First-principles data

| crystal | system | theory | remark | result |
|---|---|---|---|---|
| gaseous NiCl2(AsH3) | name: (arsine)dichloronickel | ωB97M-V without VV10//ωB97X-D3(BJ) | not checked against measurements | mean static electronic polarizability 13.3 Å³ |
| near-interface oxygen vacancy in a-HfO2/a-In3GaZn2O8 | 1.2 Å into the amorphous In3GaZn2O8 from interface 1, total charge +1, reaction: H in the O vacancy → the vacancy + H on a nearby anion | HISS | one path at one site in one model; the products have a lower arrangement; not checked against measurements | reverse barrier 0.78 eV; reaction energy (final less initial state) 0.30 eV |
| thermal atomic layer deposition of Mo3Si from MoCl5 followed by SiH2Cl2 on the Si-terminated Mo3Si(110) surface | doses: 10 Pa for 2 s then 100 Pa for 10 s, with 5 s purges | a mean-field microkinetic model on r2SCAN+rVV10//rev-vdW-DF2 (worse than guessing on published processes) | this model missed its lab check; some by-products' volatility is assumed; no growth of Mo3Si; that may be false, as this functional puts deposition too far uphill; the amount may depend on the film's assumed reach | net Mo growth per cycle (100 °C) 0.00 atoms/nm²; net Si growth per cycle (100 °C) 0.00 atoms/nm²; net Mo growth per cycle (200 °C) 0.00 atoms/nm²; net Si growth per cycle (200 °C) 0.00 atoms/nm² |
| (110) surface of molybdenum with a 2×1 superstructure of oxygen in threefold hollows at half-monolayer coverage | C atom (bonded to 3 H and C) of intact adsorbed BuOH, coverage 0.89 per nm² | r2SCAN ΔSCF on r2SCAN+rVV10 geometries | not checked against measurements; the hole is probably overscreened in this small cell | core-level C 1s binding-energy shift (relative to C bonded to 3 H and C in gaseous BuOH, after adding the adsorbate-free surface's work function) -0.30 eV; final-state (screening) part of the C 1s shift (relative to C bonded to 3 H and C in gaseous BuOH, after adding the adsorbate-free surface's work function) -1.25 eV |
| the aqueous cleavage of the Ge-Ge bond of GeH(GeH3)F-GeH3 (a cluster model of germanium) by HF | 3 further explicit waters, etchant at 1 mol/L, associative path | ωB97M-V/SMD//B3LYP-D4 | this method missed its lab check | Gibbs energy of the reactant complex relative to the separated reactants (25 °C) 25.0 kJ/mol; Gibbs energy of the first intermediate relative to the separated reactants (adduct, 25 °C) 46.1 kJ/mol; Gibbs energy of the second intermediate relative to the separated reactants (with the bond broken and a new group on the center, 25 °C) 144.5 kJ/mol; Gibbs energy of the product complex relative to the separated reactants (25 °C) 8.8 kJ/mol |
| AlHF2 adsorbed on the Rh (111) facet | - | rev-vdW-DF2 | a bond is so stretched that an adsorbate may be little more than its pieces | zero-point energy change on adsorption 0.01 eV; net Bader charge on the adsorbate 0.42 e; work function change on adsorption (one adsorbate per 1.01 nm²) 0.67 eV; highest harmonic wavenumber of the adsorbate 1851 cm-1 |
| rutile TiO2 with 2 Al_Ti and 1 V_O per 16-f.u. cell | lowest arrangement found, (100) film at -2% biaxial strain, space group Cm, the ideal rutile cell's axes | LDA | not checked against measurements; the rutile cell can't hold a distortion that may lower it | lattice constant a 4.651 Å; lattice constant b 4.446 Å; lattice constant c 2.854 Å; volume per formula unit 29.50 Å³; largest deviation of a cell angle from 90° 1.1 degrees |
| bare NiSi(010), in the setting Pnma, whose b is the shortest axis | surface Ni atom (bonded to 5 Si, and to As of the adsorbate; 0.1 Å below the adsorbate-free surface's top heavy atom) beside reacted AsH3 (split into AsH (on Ni and Si) and 2 × H (on Si)), coverage 0.89 per nm² | r2SCAN ΔSCF on r2SCAN+rVV10 geometries | its lab check passed, but had no case like this; the thin slab distorts; the surface is metastable, as it has a lower form; its calibration, in a metal, may not carry over; other products may be lower | core-level Ni 2p3/2 binding energy (from the Fermi level, calibrated to one measured line) 853.17 eV |
| otherwise H-passivated 4H-SiC(0001) surface with bilayer-high steps | reaction SiH2Cl* + H* → SiH2* + HCl(g) (elimination from an adsorbed fragment; the group's Cl leaves with the other site's H) at an atom of a step's edge and the lower terrace's nearest (C-SiH2Cl and Si-H), 2.62 nm² cell | ωB97M-V//r2SCAN+rVV10 with a CCSD(T) cluster correction | not checked against measurements; the reference surface relaxed to a lower form | activation barrier 2.80 eV; reverse barrier (from the adsorbed products) 1.34 eV |
| monoclinic (P21/c) Hf0.5Zr0.5O2 with Al on 12.5% of the cation sites and Ta on 12.5% of the cation sites | stress-free, one quasi-random Hf12Zr12Al4Ta4O64 cell | r2SCAN+rVV10 | - | effective coordination number of Al 5.2; mean bond length of Al 1.926 Å; effective coordination number of Hf 6.6; mean bond length of Hf 2.119 Å; effective coordination number of Zr 6.5; mean bond length of Zr 2.121 Å |
| ScF3(100) (5-fold-coordinated site) | reaction Sc* + 3 F* + HCOOH(g) → Sc vacancy + ScF2(HCOO)(g) + HF(g) at a top Sc atom (originally bonded to 5 F), 1.62 nm² cell | RPBE//r2SCAN+rVV10 | r2SCAN+rVV10 missed its lab check on which materials etch; the vacancy's form may be peculiar to r2SCAN+rVV10 | overall reaction energy per atom removed 4.44 eV |
| (0001) surface of β-Si3N4 with NH2 and NH coverages of 6.0 and 6.0 nm⁻² | Cl atom (bonded to B; accepting an H bond from N; one of 3 alike) of intact adsorbed BCl3, coverage 0.67 per nm² | HSE06 ΔSCF on r2SCAN+rVV10 geometries | not checked against measurements | core-level Cl 2p3/2 binding-energy shift (relative to Cl bonded to B in gaseous BCl3) -3.80 eV |